Computed values

Nb4AlC3 MAX phase by vdW-DF2 => single-crystal elastic constant C33 305 GPa, single-crystal elastic constant C44 139 GPa, single-crystal elastic constant C66 130 GPa
orthorhombic CuGeO3 in Pmma, orthorhombic by revPBE+D3 (remark: of the electrons alone, at long wavelengths) => refractive index 2.37, Δn 0.666